Simulation summary

HSE06+D3 gives SeO2 (Pmc21) a lattice constant a of 5.071 Å, a lattice constant b of 4.501 Å, a lattice constant c of 7.804 Å, a density of 4.138 g/cm³ and a mean distance to the nearest neighbour of 1.676 Å. Measurements on SeO2 (selenolite, tetragonal, P42/mbc) find a density of 4.161 g/cm³ (299 K, X-ray diffraction). r²SCAN predicts that Ba₄SeS₂Te (Pmmm) (under uniaxial strain of +1% in the [001] direction) has a lattice constant a of 4.674 Å, a lattice constant b of 6.669 Å, a lattice constant c of 9.513 Å, a density of 4.591 g/cm³, a mean distance to the nearest neighbour of 3.292 Å and a shortest distance from S to its first shell of neighbours of 3.306 Å. GGA-PBEsol gives In₂BiTe (R3̄m) a lattice constant a of 4.312 Å, a lattice constant c of 21.94 Å, a density of 7.984 g/cm³ and a mean distance to the nearest neighbour of 3.088 Å. r²SCAN predicts that InAl₂P₃ (I4̄m2) (under 8 GPa) has a lattice constant a of 3.862 Å, a lattice constant c of 16.38 Å, a density of 3.557 g/cm³, a mean distance to the nearest neighbour of 2.339 Å, a shortest distance from P to its first shell of neighbours of 2.312 Å and a longest distance from P to its first shell of neighbours of 2.463 Å. r²SCAN gives ZnSiAs2 (R3m) (at 1.5 GPa) a lattice constant a of 3.930 Å, a lattice constant c of 19.14 Å, a density of 4.733 g/cm³, a mean distance to the nearest neighbour of 2.342 Å, a shortest distance from Zn to its first shell of neighbours of 2.355 Å and a longest distance from Zn to its first shell of neighbours of 2.505 Å. When ZnSiAs2 (chalcopyrite, I-42d) at ambient pressure is measured, the density is 4.69 g/cm³ (pycnometric). r²SCAN predicts that Al3InAs4 (P-43m) (at 3 GPa) has a lattice constant a of 5.706 Å, a density of 4.430 g/cm³, a mean distance to the nearest neighbour of 2.455 Å, a shortest distance from Al to its first shell of neighbours of 2.437 Å, a longest distance from Al to its first shell of neighbours of 2.437 Å and a change in volume of -3.805 %. r²SCAN gives CaLaAgCu (F4̄3m) a lattice constant a of 7.349 Å, a density of 5.864 g/cm³ and a mean distance to the nearest neighbour of 3.182 Å. r²SCAN gives Cd₂Zn₃S₄Se (R3m) a lattice constant a of 3.972 Å, a lattice constant c of 49.26 Å, a density of 4.649 g/cm³ and a mean distance to the nearest neighbour of 2.393 Å.